According to r2SCAN-D4/SMD//B3LYP-D4, the aqueous cleavage of the Ge-H bond of GeH2(GeH3)-H (a cluster model of germanium) by water (helped by H3PO4) (3 further explicit waters, etchant at 1 mol/L, direct path with no adduct) (remark: this method missed its lab check) has a G(reactant complex) − G(separated reactants) at 25 °C of 30.5 kJ mol⁻¹, a ΔG‡ vs. separated reactants (Ge–O formation, Ge–H cleavage, 2 H transfers, 25 °C) of 139.6 kJ mol⁻¹ and a ΔG<sub>PC</sub> relative to isolated reactants (T = 25 °C) of 29.2 kJ mol⁻¹.
According to ωB97M-V/SMD//B3LYP-D4, the silicon nitride wet-etch step in which H2O cleaves the Si-N bond of the model cluster Si(NH<sub>2</sub>)<sub>2</sub>(OH)-NHSiH<sub>3</sub> in aqueous solution (extra explicit H2O: 2, medium: pure water, mechanism: associative) (remark: this method missed its lab check) has a G(reactant complex) − G(separated reactants) at 25 °C of 14.9 kJ mol⁻¹, a ΔG(separated reactants → TS1) for Si-O formation with 2 H transfers at 25 °C of 64.6 kJ mol⁻¹, a free energy of intermediate 1 (adduct) at 25 °C with respect to the separated reactants of -3.6 kJ mol⁻¹, a G(TS2) − G(separated reactants) for H transfer at 25 °C of 37.5 kJ mol⁻¹, a free energy of intermediate 2 (an adduct) with respect to the isolated reactants at 25 °C of 36.8 kJ mol⁻¹ and a ΔG(INT3, adduct) vs. separated reactants at 25 °C of 18.8 kJ mol⁻¹.
At the ωB97M-V/SMD//B3LYP-D4 level, the Si-O bond-breaking step in the wet etch of SiF<sub>3</sub>-OZr(OH)<sub>3</sub> (cluster model of Zr silicate) by aqueous F⁻ (3 added explicit waters, c(etchant) = 1 mol/L, along the associative path) (remark: this method missed its lab check; includes the metal's uptake of water; the metal may hold too few waters; forms with a further bridge, which can be much lower, were left out) shows a G(reactant complex) − G(separated reactants) at 25 °C of -30.9 kJ mol⁻¹, a first transition-state free energy referenced to the reactants at infinite separation (silicon–fluorine bond formation, 25 °C) of -28.7 kJ mol⁻¹, a free energy of intermediate 1 (adduct) at 25 °C with respect to the separated reactants of -51.0 kJ mol⁻¹, a Gibbs free energy change from the isolated reactants to the second transition state (involving 2 H transfers) at 25 °C of -12.5 kJ mol⁻¹, a free energy of intermediate 2 (an adduct) with respect to the isolated reactants at 25 °C of -33.4 kJ mol⁻¹ and a G(TS3) − ΣG(isolated reactants) for Si–O bond making with H transfer at 25 °C of -15.3 kJ mol⁻¹.
At the ωB97M-V/SMD//B3LYP-D4 level, the reaction in water of the H<sub>2</sub>PO<sub>4</sub>⁻ anion with the silicon nitride model compound Si(OH)F<sub>2</sub>-NHSiH<sub>3</sub> to break the Si–N bond (3 added explicit waters, c(etchant) = 1 mol/L, along the associative path) (remark: this method missed its lab check) shows a G(reactant complex) − G(separated reactants) at 25 °C of 3.7 kJ mol⁻¹, a first transition-state free energy referenced to the reactants at infinite separation (silicon–oxygen bond formation, 25 °C) of 10.5 kJ mol⁻¹, a free energy of intermediate 1 (adduct) at 25 °C with respect to the separated reactants of -0.3 kJ mol⁻¹, a G(TS2) − G(separated reactants) for H transfer at 25 °C of 21.6 kJ mol⁻¹, a free energy of intermediate 2 (an adduct) with respect to the isolated reactants at 25 °C of -5.1 kJ mol⁻¹ and a TS3 free energy vs. free reactants (Si-N bond rupture, 25 °C) of 9.5 kJ mol⁻¹.
According to r2SCAN-D4/SMD//B3LYP-D4, the aqueous cleavage of the Si-N bond of Si(NH2)3-NH2 (a cluster model of silicon nitride) by HF2⁻ (2 further explicit waters, etchant at 1 mol/L, associative path) (remark: this method missed its lab check) has a G(reactant complex) − G(separated reactants) at 25 °C of 16.9 kJ mol⁻¹, a first transition-state free energy referenced to the reactants at infinite separation (silicon–fluorine bond formation, 25 °C) of 39.0 kJ mol⁻¹, a free energy of intermediate 1 (adduct) at 25 °C with respect to the separated reactants of -24.6 kJ mol⁻¹, a free energy of intermediate 2 (an adduct) with respect to the isolated reactants at 25 °C of -23.7 kJ mol⁻¹, a Gibbs energy of the Si–N cleavage transition state (TS2) at 25 °C measured from the reactants at infinite separation of 4.4 kJ mol⁻¹ and a ΔG<sub>PC</sub> relative to isolated reactants (T = 25 °C) of -65.9 kJ mol⁻¹.
At the LC-ωPBE-D3(BJ)/SMD//B3LYP-D4 level, hydrolytic cleavage of the silicon–germanium bond of the SiGe model compound SiH(GeH<sub>3</sub>)<sub>2</sub>-GeH<sub>3</sub> by H<sub>3</sub>O⁺ in aqueous acid (explicit solvation by 3 extra waters, 1 molar etchant, direct channel, not via an adduct) (remark: this method missed its lab check; probably too high, as the hydronium must stay beside the bond) shows a G(reactant complex) − G(separated reactants) at 25 °C of 32.9 kJ mol⁻¹, a ΔG‡ relative to separated reactants (Si–O forming, Si–Ge breaking, 2 H transfers, 25 °C) of 183.9 kJ mol⁻¹ and a ΔG<sub>PC</sub> relative to isolated reactants (T = 25 °C) of 1.6 kJ mol⁻¹.
According to PBE0-D3(BJ)/SMD//B3LYP-D4, the reaction of the HF<sub>2</sub>⁻ anion with InCl<sub>2</sub>(H<sub>2</sub>O)–NHIn(OH)<sub>2</sub>(H<sub>2</sub>O) (model compound for InN) that cleaves the In–N linkage in water (3 additional explicit H₂O, etchant at 1 mol L⁻¹, path starting with binding of the new group at the metal center) (remark: this method missed its lab check; includes the metal's uptake of water; the metal may hold too few waters; forms with a further bridge, which can be much lower, were left out) has a G(reactant complex) − G(separated reactants) at 25 °C of -23.6 kJ mol⁻¹, a first transition-state free energy referenced to the reactants at infinite separation (indium–fluorine bond formation, 25 °C) of -6.5 kJ mol⁻¹, a Gibbs energy with respect to the infinitely separated reactants of the intermediate with the bond intact and a new group other than water coordinated to the metal at 25 °C of -36.8 kJ mol⁻¹, a ΔG(separated reactants → TS2) for In–N bond cleavage with transfer of hydrogen at 25 °C of 17.0 kJ mol⁻¹ and a ΔG<sub>PC</sub> relative to isolated reactants (T = 25 °C) of -53.7 kJ mol⁻¹.
At the PBE0-D3(BJ)/SMD//B3LYP-D4 level, the aqueous cleavage of the Si-O bond of Si(OH)<sub>3</sub>-OC(O)CH<sub>3</sub> (a cluster model of deposited SiO<sub>2</sub>) by OH⁻ (3 added explicit waters, c(etchant) = 1 mol/L, along the associative path) (remark: this method missed its lab check) shows a G(reactant complex) − G(separated reactants) at 25 °C of -23.9 kJ mol⁻¹, a ΔG(separated reactants → TS1) for Si-O formation with 2 H transfers at 25 °C of 30.8 kJ mol⁻¹, a Gibbs free energy change for forming the intermediate adduct from the separated reactants at 25 °C of -27.2 kJ mol⁻¹, a Gibbs energy of the Si–O cleavage transition state (TS2) at 25 °C measured from the reactants at infinite separation of -22.2 kJ mol⁻¹ and a ΔG<sub>PC</sub> relative to isolated reactants (T = 25 °C) of -72.9 kJ mol⁻¹.
According to ωB97M-V/SMD//B3LYP-D4, the aqueous cleavage of the Si-O bond of SiF-O at a corner of the prism Si6O9, on the edge between its two triangles, whose other corners bear H (a cluster model of SiO2) by HF with H3O⁺ (associative route in 1 M pre-associated etchant with 3 extra explicit solvent waters) (remark: this method missed its lab check) has a G(reactant complex) − G(separated reactants) at 25 °C of 39.8 kJ mol⁻¹, a first transition-state free energy with respect to infinitely separated reactants (silicon–fluorine bond formation and hydrogen transfer, 25 °C) of 58.1 kJ mol⁻¹, a Gibbs free energy change for forming the intermediate adduct from the separated reactants at 25 °C of 49.2 kJ mol⁻¹, a ΔG(separated reactants → TS2) for Si–O bond cleavage with transfer of hydrogen at 25 °C of 63.3 kJ mol⁻¹ and a ΔG<sub>PC</sub> relative to isolated reactants (T = 25 °C) of 19.8 kJ mol⁻¹.
According to ωB97M-V/C-PCM//B3LYP-D4, HF-induced Si–C bond scission in Si(CH<sub>3</sub>)(OH)<sub>2</sub>–CH<sub>3</sub> (low-k OSG cluster model) in water (extra explicit H2O: 3, etchant: 1 mol/L, mechanism: dissociative) (remark: this method missed its lab check) has a G(reactant complex) − G(separated reactants) at 25 °C of 19.8 kJ mol⁻¹, a Gibbs energy of the first transition state relative to the separated reactants (Si-C breaks and 3 H transfers, 25 °C) of 168.7 kJ/mol, a ΔG(separated reactants → intermediate) for bond cleavage without replacement at 25 °C of 116.0 kJ mol⁻¹ and a ΔG<sub>PC</sub> relative to isolated reactants (T = 25 °C) of -99.3 kJ mol⁻¹.
According to LC-ωPBE-D3(BJ)/SMD//B3LYP-D4, the aqueous cleavage of the Sc-O bond of Sc(OH)2(H2O)-OSi(OH)3 (a cluster model of a silicate of Sc) by OH⁻ (3 further explicit waters, etchant at 1 mol/L, hydrolysis) (remark: this method missed its lab check; includes the metal's uptake of water; the metal may hold too few waters; forms with a further bridge, which can be much lower, were left out) has a G(reactant complex) − G(separated reactants) at 25 °C of -58.0 kJ mol⁻¹, an activation free energy ΔG‡ for breaking the Sc-O bond at 25 °C (referenced to infinitely separated reactants) of -17.5 kJ mol⁻¹ and a ΔG<sub>PC</sub> relative to isolated reactants (T = 25 °C) of -46.1 kJ mol⁻¹.
At the PBE0-D3(BJ)/SMD//B3LYP-D4 level, H<sub>3</sub>PO<sub>4</sub>-mediated Si–O bond scission in aqueous SiF<sub>3</sub>-OSn(OH)<sub>3</sub> (a molecular model of tin silicate) (3 added explicit waters, c(etchant) = 1 mol/L, along the associative path) (remark: this method missed its lab check; includes the metal's uptake of water; the metal may hold too few waters; forms with a further bridge, which can be much lower, were left out) shows a G(reactant complex) − G(separated reactants) at 25 °C of -45.9 kJ mol⁻¹, a first transition-state free energy referenced to the reactants at infinite separation (silicon–oxygen bond formation, 25 °C) of -6.7 kJ mol⁻¹, a free energy of intermediate 1 (adduct) at 25 °C with respect to the separated reactants of -35.5 kJ mol⁻¹, a Gibbs free energy change from the isolated reactants to the second transition state (involving 2 H transfers) at 25 °C of -9.1 kJ mol⁻¹, a free energy of intermediate 2 (an adduct) with respect to the isolated reactants at 25 °C of -19.2 kJ mol⁻¹ and a Gibbs free energy of TS3 (Si-O bond formation) relative to the separated reactants at 25 °C of -6.4 kJ mol⁻¹.
At the r2SCAN-D4/SMD//B3LYP-D4 level, the aqueous cleavage of the Zr-O bond of Zr(OH)3-OZr(OH)3 (a cluster model of ZrO2) by HF (6 further explicit waters, etchant at 1 mol/L, a path on which the metal first binds the new group) (remark: this method missed its lab check; includes the metal's uptake of water; the metal may hold too few waters; forms with a further bridge, which can be much lower, were left out) shows a G(reactant complex) − G(separated reactants) at 25 °C of -103.9 kJ mol⁻¹, a first transition-state free energy referenced to the reactants at infinite separation (zirconium–fluorine bond formation, 25 °C) of -75.3 kJ mol⁻¹, a free energy of intermediate 1 (bond not yet cleaved, new ligand other than water bound to the metal) at 25 °C with respect to the separated reactants of -126.1 kJ mol⁻¹, a Gibbs free energy change from the isolated reactants to the second transition state (involving 2 H transfers) at 25 °C of -111.0 kJ mol⁻¹, a Gibbs free energy change at 25 °C from the separated reactants to the second intermediate, with the bond intact and a new non-water ligand on the metal center of -129.9 kJ mol⁻¹ and a G<sub>rel</sub> of the 3rd TS (2 H transfers, T = 25 °C, separated reactants as reference) of -95.6 kJ mol⁻¹.
At the PBE0-D3(BJ)/SMD//B3LYP-D4 level, the aqueous cleavage of the Si-O bond of Si(OH)3-OH by H3PO4 (4 further explicit waters, etchant at 1 mol/L, associative path) (remark: this method missed its lab check) shows a G(reactant complex) − G(separated reactants) at 25 °C of 3.1 kJ mol⁻¹, a first transition-state free energy referenced to the reactants at infinite separation (silicon–oxygen bond formation, 25 °C) of 64.0 kJ mol⁻¹, a free energy of intermediate 1 (adduct) at 25 °C with respect to the separated reactants of 53.1 kJ mol⁻¹, a G(TS2) − G(separated reactants) for H transfer at 25 °C of 59.4 kJ mol⁻¹, a free energy of intermediate 2 (an adduct) with respect to the isolated reactants at 25 °C of 55.5 kJ mol⁻¹ and a ΔG(INT3, adduct) vs. separated reactants at 25 °C of 46.8 kJ mol⁻¹.
At the ωB97M-V/SMD//B3LYP-D4 level, HF-induced splitting of In(OH)F(H<sub>2</sub>O)-NHIn(OH)<sub>2</sub>(H<sub>2</sub>O) (InN model cluster) at its In–N bond with H<sub>3</sub>O⁺ as co-reactant under aqueous conditions (3 extra explicit H2O, [preassociated etchant] = 1 M, via initial coordination of the entering group to the metal) (remark: this method missed its lab check; includes the metal's uptake of water; the metal may hold too few waters; forms with a further bridge, which can be much lower, were left out) shows a G(reactant complex) − G(separated reactants) at 25 °C of -119.4 kJ mol⁻¹, a Gibbs energy of the second transition state relative to the separated reactants (In-O forms, In-N breaks and H transfer, 25 °C) of -59.0 kJ/mol and a ΔG<sub>PC</sub> relative to isolated reactants (T = 25 °C) of -153.6 kJ mol⁻¹.
At the PBE0-D3(BJ)/SMD//B3LYP-D4 level, the aqueous cleavage of the Si-O bond of Si(OH)3-OH by OH⁻ (no further explicit waters, etchant at 1 mol/L, associative path) (remark: this method missed its lab check; with so few waters the separated reactants lie too high, so the etchant seems too reactive) shows a G(reactant complex) − G(separated reactants) at 25 °C of -55.8 kJ mol⁻¹, a first transition-state free energy referenced to the reactants at infinite separation (silicon–oxygen bond formation, 25 °C) of 4.9 kJ mol⁻¹, a Gibbs free energy change for forming the intermediate adduct from the separated reactants at 25 °C of -33.4 kJ mol⁻¹, a Gibbs energy of the Si–O cleavage transition state (TS2) at 25 °C measured from the reactants at infinite separation of 4.0 kJ mol⁻¹ and a ΔG<sub>PC</sub> relative to isolated reactants (T = 25 °C) of -56.5 kJ mol⁻¹.
At the r2SCAN-D4/SMD//B3LYP-D4 level, Si–Ge bond oxidation in Si(GeH<sub>3</sub>)(OH)<sub>2</sub>-GeH<sub>3</sub> (SiGe cluster model) by aqueous H<sub>2</sub>O<sub>2</sub> (extra explicit H2O: 6, etchant: 1 mol/L, reaction type: multistep oxidation) (remark: this method missed its lab check) shows a G(reactant complex) − G(separated reactants) at 25 °C of 6.4 kJ mol⁻¹, a first transition-state free energy with respect to infinitely separated reactants (silicon–oxygen bond formation and hydrogen transfer, 25 °C) of 54.3 kJ mol⁻¹, a Gibbs free energy change for forming the intermediate adduct from the separated reactants at 25 °C of 42.2 kJ mol⁻¹, a Gibbs energy of the second transition state relative to the separated reactants, Ge-O forms, Si-Ge breaks, O-O breaks and 2 H transfers, 25 °C of 31.7 kJ mol⁻¹ and a ΔG<sub>PC</sub> relative to isolated reactants (T = 25 °C) of -451.9 kJ mol⁻¹.
According to r2SCAN-D4/SMD//B3LYP-D4, the attack of water on SiF<sub>3</sub>-OAl(OH)<sub>2</sub>(H<sub>2</sub>O) (a cluster representing aluminum silicate) that breaks the Si–O bond in aqueous solution (extra explicit H2O: 3, medium: pure water, mechanism: associative) (remark: this method missed its lab check; includes the metal's uptake of water; the metal may hold too few waters; forms with a further bridge, which can be much lower, were left out) has a G(reactant complex) − G(separated reactants) at 25 °C of -27.1 kJ mol⁻¹, a first transition-state free energy with respect to infinitely separated reactants (silicon–oxygen bond formation and hydrogen transfer, 25 °C) of 2.6 kJ mol⁻¹, a free energy of intermediate 1 (adduct) at 25 °C with respect to the separated reactants of -20.7 kJ mol⁻¹, a G(TS2) − G(separated reactants) for H transfer at 25 °C of 0.6 kJ mol⁻¹, a free energy of intermediate 2 (an adduct) with respect to the isolated reactants at 25 °C of -3.5 kJ mol⁻¹ and a TS3 free energy vs. free reactants (Si-O bond rupture, 25 °C) of 14.3 kJ mol⁻¹.
According to LC-ωPBE-D3(BJ)/SMD//B3LYP-D4, hydrolytic cleavage of the tungsten–oxygen bond of the WO<sub>3</sub> model compound WO<sub>2</sub>(OH)-OWO<sub>2</sub>OH by H<sub>3</sub>O⁺ in aqueous acid (cluster-continuum, 1 added explicit waters, etchant at 1 M, hydrolysis path) (remark: this method missed its lab check; includes the metal's uptake of water; the metal may hold too few waters; with so few waters the separated reactants lie too high, so the etchant seems too reactive; forms with a further bridge, which can be much lower, were left out) has a G(reactant complex) − G(separated reactants) at 25 °C of 2.7 kJ mol⁻¹ and a ΔG<sub>PC</sub> relative to isolated reactants (T = 25 °C) of 41.9 kJ mol⁻¹.
At the ωB97M-V/SMD//B3LYP-D4 level, the aqueous cleavage of the Si-H bond of Si-H on the dimer of a nine-atom cage cut from Si(100) and capped with H (a cluster model of silicon) by F⁻ (3 added explicit waters, c(etchant) = 1 mol/L, along the associative path) (remark: this method missed its lab check) shows a G(reactant complex) − G(separated reactants) at 25 °C of 34.4 kJ mol⁻¹, a first transition-state free energy referenced to the reactants at infinite separation (silicon–fluorine bond formation, 25 °C) of 69.9 kJ mol⁻¹, a Gibbs free energy change for forming the intermediate adduct from the separated reactants at 25 °C of 51.8 kJ mol⁻¹ and a Gibbs free energy of TS2 (Si–H bond cleavage with H transfer) relative to the separated reactants at 25 °C of 138.4 kJ mol⁻¹.
At the LC-ωPBE-D3(BJ)/SMD//B3LYP-D4 level, Si-H cleavage, SiH<sub>2</sub>(GeH<sub>3</sub>)-H cluster for SiGe, HF with H<sub>3</sub>O⁺, aqueous (with 3 extra waters treated explicitly, 1 mol L⁻¹ preassembled etchant, direct pathway involving no adduct) (remark: this method missed its lab check) shows a G(reactant complex) − G(separated reactants) at 25 °C of 28.5 kJ mol⁻¹, a ΔG‡ vs. separated reactants (Si–F formation, Si–H cleavage, 3 H transfers, 25 °C) of 99.7 kJ mol⁻¹ and a ΔG<sub>PC</sub> relative to isolated reactants (T = 25 °C) of -40.6 kJ mol⁻¹.
At the DLPNO-CCSD(T)/CBS//B3LYP-D4 plus ωB97M-V/SMD solvation level, the SiH<sub>2</sub>(NH<sub>2</sub>)-H cluster (H-rich nitride or polysilazane model) with its Si-H bond oxidized by HO<sub>2</sub>⁻ in water (extra explicit H2O: 3, etchant: 1 mol/L, reaction type: multistep oxidation) (remark: this method missed its lab check) shows a G(reactant complex) − G(separated reactants) at 25 °C of 12.8 kJ mol⁻¹, a free energy of intermediate 1 (adduct) at 25 °C with respect to the separated reactants of 17.0 kJ mol⁻¹, a G(TS2) − G(separated reactants) for H transfer at 25 °C of 26.5 kJ mol⁻¹, a free energy of intermediate 2 (an adduct) with respect to the isolated reactants at 25 °C of -20.7 kJ mol⁻¹, a Gibbs free energy of TS3 (Si-O bond formation) relative to the separated reactants at 25 °C of 38.0 kJ mol⁻¹ and a ΔG(INT3, adduct) vs. separated reactants at 25 °C of -4.8 kJ mol⁻¹.
At the r2SCAN-D4/SMD//B3LYP-D4 level, the Si(CH<sub>3</sub>)<sub>2</sub>-O Si-O bond of the ring Si(CH<sub>3</sub>)<sub>2</sub>O(SiH<sub>2</sub>O) (a low-k organosilicate cluster model) cleaved by OH⁻ in water (explicit solvation by 3 extra waters, 1 molar etchant, direct channel, not via an adduct) (remark: this method missed its lab check) shows a G(reactant complex) − G(separated reactants) at 25 °C of 32.4 kJ mol⁻¹, a Gibbs free energy of the TS relative to separated reactants, Si-O formation with Si-O cleavage and H transfer, at 25 °C of 35.6 kJ mol⁻¹ and a ΔG<sub>PC</sub> relative to isolated reactants (T = 25 °C) of -106.2 kJ mol⁻¹.
According to LC-ωPBE-D3(BJ)/SMD//B3LYP-D4, the cleavage of the Hf–O bond by H<sub>3</sub>PO<sub>4</sub> in water for the Hf(OH)<sub>3</sub>-OHf(OH)<sub>3</sub> cluster model of HfO<sub>2</sub> (6 additional explicit H₂O, etchant at 1 mol L⁻¹, path starting with binding of the new group at the metal center) (remark: this method missed its lab check; includes the metal's uptake of water; the metal may hold too few waters; forms with a further bridge, which can be much lower, were left out) has a G(reactant complex) − G(separated reactants) at 25 °C of -147.5 kJ mol⁻¹, a first transition-state free energy referenced to the reactants at infinite separation (hafnium–oxygen bond formation, 25 °C) of -109.4 kJ mol⁻¹, a Gibbs energy with respect to the infinitely separated reactants of the intermediate with the bond intact and a new group other than water coordinated to the metal at 25 °C of -170.9 kJ mol⁻¹ and a ΔG<sub>PC</sub> relative to isolated reactants (T = 25 °C) of -159.8 kJ mol⁻¹.
At the LC-ωPBE-D3(BJ)/SMD//B3LYP-D4 level, the cleavage of the Hf–O bond by HF in water for the Hf(OH)<sub>3</sub>-OHf(OH)<sub>3</sub> cluster model of HfO<sub>2</sub> (no explicit water beyond the model, etchant concentration 1 mol·L⁻¹, initial binding of the new group at the metal) (remark: this method missed its lab check; includes the metal's uptake of water; the metal may hold too few waters; forms with a further bridge, which can be much lower, were left out) shows a G(reactant complex) − G(separated reactants) at 25 °C of -18.2 kJ mol⁻¹, a first transition-state free energy with respect to infinitely separated reactants (hafnium–fluorine bond formation and hydrogen transfer, 25 °C) of -10.7 kJ mol⁻¹, a free energy of intermediate 1 (bond not yet cleaved, new ligand other than water bound to the metal) at 25 °C with respect to the separated reactants of -85.6 kJ mol⁻¹, a G(TS2) − G(separated reactants) for H transfer at 25 °C of -21.5 kJ mol⁻¹, a Gibbs free energy change at 25 °C from the separated reactants to the second intermediate, with the bond intact and a new non-water ligand on the metal center of -70.0 kJ mol⁻¹ and a ΔG<sub>PC</sub> relative to isolated reactants (T = 25 °C) of -23.2 kJ mol⁻¹.
At the ωB97M-V/C-PCM//B3LYP-D4 level, the aqueous cleavage of the Sc-O bond of Sc(OH)2(H2O)-OSi(OH)3 (a cluster model of a silicate of Sc) by acid hydrolysis with H3O⁺ (3 further explicit waters, etchant at 1 mol/L, hydrolysis) (remark: this method missed its lab check; includes the metal's uptake of water; the metal may hold too few waters; forms with a further bridge, which can be much lower, were left out) shows a G(reactant complex) − G(separated reactants) at 25 °C of -99.5 kJ mol⁻¹, an activation free energy ΔG‡ for breaking the Sc-O bond at 25 °C (referenced to infinitely separated reactants) of -35.0 kJ mol⁻¹ and a ΔG<sub>PC</sub> relative to isolated reactants (T = 25 °C) of -78.9 kJ mol⁻¹.
At the PBE0-D3(BJ)/SMD//B3LYP-D4 level, hydrolytic cleavage of the molybdenum–oxygen bond of the MoO<sub>3</sub> model compound MoO<sub>2</sub>(OH)-OMoO<sub>2</sub>OH by H<sub>3</sub>O⁺ in aqueous acid (no extra explicit H2O, [etchant] = 1 M, hydrolytic pathway) (remark: this method missed its lab check; includes the metal's uptake of water; the metal may hold too few waters; with so few waters the separated reactants lie too high, so the etchant seems too reactive; forms with a further bridge, which can be much lower, were left out) shows a G(reactant complex) − G(separated reactants) at 25 °C of -7.6 kJ mol⁻¹ and a ΔG<sub>PC</sub> relative to isolated reactants (T = 25 °C) of 40.1 kJ mol⁻¹.
According to LC-ωPBE-D3(BJ)/SMD//B3LYP-D4, the cleavage of the Si–Si bond in the Si cluster model SiH<sub>2</sub>(SiH<sub>3</sub>)-SiH<sub>3</sub> by aqueous OH⁻ (6 added explicit waters, c(etchant) = 1 mol/L, along the associative path) (remark: this method missed its lab check) has a G(reactant complex) − G(separated reactants) at 25 °C of 29.8 kJ mol⁻¹, a first transition-state free energy referenced to the reactants at infinite separation (silicon–oxygen bond formation, 25 °C) of 52.9 kJ mol⁻¹, a free energy of intermediate 1 (adduct) at 25 °C with respect to the separated reactants of 43.3 kJ mol⁻¹, a Gibbs free energy ΔG at 25 °C of the second transition state, in which the Si–Si bond breaks, referenced to infinitely separated reactants of 73.2 kJ mol⁻¹, a Gibbs energy of the 2nd intermediate with respect to the infinitely separated reactants at 25 °C (bond ruptured, new group attached to the centre) of 56.8 kJ mol⁻¹ and a free energy of the third activated complex (H transfer) relative to the sum of the individual reactant free energies at 25 °C of 53.6 kJ mol⁻¹.
At the r2SCAN-D4/SMD//B3LYP-D4 level, the wet-etch step in which aqueous H<sub>3</sub>O⁺ breaks the Si-Br bond of Si(SiH<sub>3</sub>)<sub>3</sub>-Br (a model cluster for silicon previously etched with a halogen) by acid hydrolysis (without additional explicit water molecules, etchant 1 mol L⁻¹, direct path (no adduct)) (remark: this method missed its lab check; with so few waters the separated reactants lie too high, so the etchant seems too reactive) shows a G(reactant complex) − G(separated reactants) at 25 °C of 30.4 kJ mol⁻¹, a Gibbs energy at 25 °C of the activated complex (forming Si···O, breaking Si···Br, transfer of H) minus that of the isolated reactants of 195.5 kJ mol⁻¹ and a ΔG<sub>PC</sub> relative to isolated reactants (T = 25 °C) of 79.9 kJ mol⁻¹.
According to ωB97M-V/C-PCM//B3LYP-D4, the cleavage of the Ta–O bond by aqueous F⁻ in the TaO(OH)<sub>2</sub>-OTaO(OH)<sub>2</sub> cluster model of Ta<sub>2</sub>O<sub>5</sub> (no explicit water beyond the model, etchant concentration 1 mol·L⁻¹, initial binding of the new group at the metal) (remark: this method missed its lab check; includes the metal's uptake of water; the metal may hold too few waters; with so few waters the separated reactants lie too high, so the etchant seems too reactive; forms with a further bridge, which can be much lower, were left out) has a G(reactant complex) − G(separated reactants) at 25 °C of -55.6 kJ mol⁻¹, a first transition-state free energy referenced to the reactants at infinite separation (tantalum–fluorine bond formation, 25 °C) of -52.9 kJ mol⁻¹, a Gibbs energy with respect to the infinitely separated reactants of the intermediate with the bond intact and a new group other than water coordinated to the metal at 25 °C of -138.5 kJ mol⁻¹, a Gibbs energy of the Ta–O cleavage transition state (TS2) at 25 °C measured from the reactants at infinite separation of -48.0 kJ mol⁻¹ and a ΔG<sub>PC</sub> relative to isolated reactants (T = 25 °C) of -34.4 kJ mol⁻¹.
At the PBE0-D3(BJ)/SMD//B3LYP-D4 level, the cleavage of the Si–Si bond in the Si cluster model SiH(SiH<sub>3</sub>)<sub>2</sub>-SiH<sub>3</sub> by aqueous HF<sub>2</sub>⁻ (associative path, 1 extra explicit water, 1 M etchant) (remark: this method missed its lab check; with so few waters the separated reactants lie too high, so the etchant seems too reactive) shows a G(reactant complex) − G(separated reactants) at 25 °C of 36.3 kJ mol⁻¹, a first transition-state free energy referenced to the reactants at infinite separation (silicon–fluorine bond formation, 25 °C) of 73.9 kJ mol⁻¹, a free energy of intermediate 1 (adduct) at 25 °C with respect to the separated reactants of 68.6 kJ mol⁻¹, a Gibbs energy of the 2nd intermediate with respect to the infinitely separated reactants at 25 °C (bond ruptured, new group attached to the centre) of 108.6 kJ mol⁻¹ and a ΔG<sub>PC</sub> relative to isolated reactants (T = 25 °C) of -18.0 kJ mol⁻¹.
At the PBE0-D3(BJ)/SMD//B3LYP-D4 level, the cleavage by aqueous HCl of the Nb–N bond in a NbO(OH)2-NHNbO(OH)2 cluster modeling the oxidized surface of niobium nitride (3 extra explicit H2O, [preassociated etchant] = 1 M, via initial coordination of the entering group to the metal) (remark: this method missed its lab check; includes the metal's uptake of water; the metal may hold too few waters; forms with a further bridge, which can be much lower, were left out) shows a G(reactant complex) − G(separated reactants) at 25 °C of -71.0 kJ mol⁻¹, a Gibbs energy with respect to the infinitely separated reactants of the intermediate with the bond intact and a new group other than water coordinated to the metal at 25 °C of -75.2 kJ mol⁻¹, a ΔG(separated reactants → TS2) for Nb–N bond cleavage with transfer of hydrogen at 25 °C of -44.1 kJ mol⁻¹ and a ΔG<sub>PC</sub> relative to isolated reactants (T = 25 °C) of -121.9 kJ mol⁻¹.